Simulation summary

ScSb2S4I [P21/m] by r²SCAN+rVV10 → net magnetic moment 0.00 μB per atom
gold rhenium chloride (Au2ReCl6) [Fm-3m] by r2SCAN → net magnetic moment 0.00 μB per atom
sodium bismuth sulfide (NaBiS2) [R-3m] by PBE → net magnetic moment 0.00 μB per atom
rubidium sodium lutetium fluoride (Rb2NaLuF6) [Fm-3m] by PBE → net magnetic moment 0.00 μB per atom
Ni2Ta7C4S6 [R-3m] by r²SCAN+rVV10 → net magnetic moment 0.00 μB per atom
Li4UO5 [I4/m] by r2SCAN → net magnetic moment 0.00 μB per atom
beryllium germanide (Be2Ge) [Fm-3m] by PBE → net magnetic moment 0.00 μB per atom
gallium chromium iridium oxide (GaCrIrO6) [P42nm] by r2SCAN → net magnetic moment 0.00 μB per atom
manganese aluminum fluoride (MnAlF5) [Cmcm] by r²SCAN+U+rVV10 → net magnetic moment 0.00 μB per atom
Ba3SrNb2Mo2O12 [I-42d] by r2SCAN → net magnetic moment 0.00 μB per atom
Sr3P2S8 [Cm] by r²SCAN+rVV10 → net magnetic moment 0.00 μB per atom
ZrTaB5 [C2/m] by r2SCAN → net magnetic moment 0.00 μB per atom
thorium platinum silicide (ThPtSi) [I41md] by r2SCAN → net magnetic moment 0.00 μB per atom
rock-salt ScN [Fm-3m] by HSE06 → net magnetic moment 0.00 μB per atom
potassium strontium manganese oxide (KSrMn2O5) [Pmc21] by r2SCAN → net magnetic moment 0.11 μB per atom
sodium cobalt sulfide (NaCoS2) [R-3m] by r2SCAN → net magnetic moment 0.00 μB per atom